DFT results

1. the reaction AlH3(N(CH3)3)* → AlH3* + N(CH3)3* on Ir(111) precovered with 6.8 Cl per nm², 1.03 nm² cell: rev-vdW-DF2 (remark: this method missed its lab check on clean surfaces' barriers; only an estimate, as no saddle converged) energy of the transition state relative to the gas-phase reactant -2.80 eV
2. decomposition of adsorbed Al(CH$_3$)$_3$ to adsorbed Al(CH$_3$)$_2$ and adsorbed CH$_3$ on Rh(111) with 6.0 preadsorbed Cl atoms per nm², 1.01 nm² surface supercell: rev-vdW-DF2 (remark: this method missed its lab check on clean surfaces' barriers; the layer rearranges into a higher form than its reference, and a lower one may exist; any barrier to entering the layer is left out) energy of the transition state relative to the gas-phase reactant -1.49 eV